Calculated properties

otherwise hydrogen-passivated Si0.25Ge0.75(001)-2×1 surface, band of the symmetric Si-H stretch of SiH3 bonded to Si (2 modes per cell) at the reacting site after the step Si2H6(g) → SiH3* + SiH3* (at the two atoms of one dimer (bare Si and bare Si)), cell covering 2.5 square nanometres by PBEsol (remark: the product may have lower forms) => intensity-weighted ⟨ν̃_harm⟩ 2123 cm^-1
beta-Si3N4, Mg–H defect pair (Mg_Si–H_i), charge -1, C1 symmetry, local vibrational mode: the 3rd highest of 3 found about its light atoms, mostly of atoms other than the defect's H, in a phonon gap by RPBE at r²SCAN's lattice (remark: its lab check passed, but had no case like this; further local modes may be missing; may lie within the host's longitudinal optical band) => wave number within the harmonic approximation 762 cm^-1
OH-terminated amorphous SiO2 (4.1 OH nm⁻²), band of the umbrella of CH3 bonded to Si (3 modes per cell) at the reacting site after the step O-H* + SiMe3(OEt) → O-SiMe3* + EtOH, cell covering 1.5 square nanometres by PBEsol (remark: such values missed their lab check in r2SCAN+rVV10; one small patch, and a learned potential made the glass; the product may have lower forms) => intensity-weighted ⟨ν̃_harm⟩ 1216 cm^-1
Si(001)(2×1)-H, band of the twist of GeH2 bonded to two Si (mixed with the wag of GeH2 bonded to two Si; one mode per cell) at the reacting site before the step H* + H* → H2(g) (with both atoms from the first of two neighbouring top atoms that aren't dimerised (SiH-H and GeH-H); each site atom also has an outer H), cell covering 2.4 square nanometres by r²SCAN+rVV10 => wave number (harmonic) 573 cm^-1, harmonic vibrational frequency upon H-to-D isotopic substitution 407 cm^-1